HSE06+D3 gives orthorhombic SnCl₃Br (Pmn2₁) (at 0.5 gigapascals) (remark: doubtful: two programs disagree under rev-vdW-DF2) a change in volume of -8.928 %.
DFT-r2SCAN gives Ge7Si6C3 (R3m) (at 3 GPa) a change in volume of -2.914 %.
DFT-HSE06 gives trigonal ZnBe₂BaB₂O₆F₂ (P3̄) (at 2 gigapascals) a change in volume of -2.261 %.
r2SCAN+D3(BJ) gives triclinic C₁₈H₄Cl₄As₄S₄ (P1̄) (at 2 gigapascals) a change in volume of -10.76 %.
HSE06+D3 predicts that rhombohedral HfOI₂ (R3m) (at 1 gigapascals) has a change in volume of -3.641 %.
DFT-r2SCAN gives tetragonal Ni₃IrCa₂P₄ (P4̄m2) (at 8 gigapascals) a change in volume of -5.071 %.
DFT-HSE06 predicts that rhombohedral Ga₄BP₅ (R3m) (at 9 gigapascals) has a change in volume of -7.646 %.
DFT-r2SCAN gives TiNiGe (P-62m) (at 10 GPa) a change in volume of -5.083 %.